* monoclinic HgInGaSe₂S₂ (space group C2, No. 5): DFT-r2SCAN ΔHf -0.62 eV per atom
* Ni40IrTe32 (space group Pm): DFT-r2SCAN ΔHf -0.16 eV per atom
* rhombohedral TaFe₄Al₂ (space group R3̄m, No. 166): DFT-r2SCAN ΔHf -0.21 eV per atom
* triclinic Sr₁₆AcBi₇Sc₇PaO₄₈ (space group P1̄, No. 2): DFT-HSE06 ΔHf -2.58 eV per atom
* monoclinic ordered GeTe₀.₇₅S₀.₂₅ (space group P2/c, No. 13): r2SCAN+rVV10 ΔHf -0.05 eV per atom
* MgZnTe2 (space group P-4m2): r2SCAN+rVV10 ΔHf -0.76 eV per atom
* rhombohedral Ga₇Ge₉Te₈ (space group R3m, No. 160): DFT (LDA) ΔHf -0.15 eV per atom
* cubic ZrP: r2SCAN+rVV10 ΔHf -1.53 eV per atom
* hexagonal LaIrIn (space group P6₃/mmc, No. 194): DFT-r2SCAN ΔHf -0.61 eV per atom
* rhombohedral TiW(PO₄)₃ (space group R3c, No. 161): r2SCAN+U ΔHf -2.58 eV per atom
* Sc3NiPd2 (space group P4/mmm): DFT-r2SCAN ΔHf -0.76 eV per atom
* cubic Cu₅CdV₂O₁₂ (space group Pn3̄, No. 201): DFT-r2SCAN ΔHf -1.33 eV per atom
* Ni3Cu2Be4In (space group P4/nmm): DFT-r2SCAN ΔHf -0.26 eV per atom
* orthorhombic Ca₃N₂ (space group Pbcn, No. 60): DFT-r2SCAN ΔHf -0.93 eV per atom; vs experiment: Ca3N2 (Ia-3): formation enthalpy -431 kJ/mol (298 K)
* MgCu2-type SrAl₂: DFT-r2SCAN ΔHf -0.28 eV per atom
* RbHgF3 (space group Pnma): DFT-r2SCAN ΔHf -2.18 eV per atom